Crystal	Space group	Case	Theory	Remark	Activation energy of diffusion with equilibrium vacancies (Co-rich) [eV]	Activation energy of diffusion with equilibrium vacancies (Si-rich) [eV]
CoSi2	Fm-3m	In migration by the vacancy mechanism, on Si's site, paired with a vacancy of Si, rich limits set by the pure elements or spontaneous vacancies, ignoring other compounds	r²SCAN	this method missed its lab check; may not be converged with the cell's size; diffusion in real samples may be far faster	2.83	3.44